We ran DFT-r2SCAN on Ba<sub>6</sub>NiRh (space group R-3, No. 148) and found that its spontaneous magnetization is 0.032 T and its electron spin polarisation at ε<sub>F</sub> is -8 %.